First-principles data

α-gallium mononitride, (Fe_Ga–Zn_Ga) defect complex, charge 0, spin 2, about C1 symmetry, nucleus: Ga with 4 N at 1.94 to 1.96 Å, 3.2 Å from the atom with the most spin by DD-PBE0 on HSE06 geometries (remark: the isotropic part lacks core polarization) => isotropic ⁶⁹Ga hyperfine coupling a 21.9 MHz, axial ⁶⁹Ga hyperfine coupling b (A∥ = a + 2b) 1.87 MHz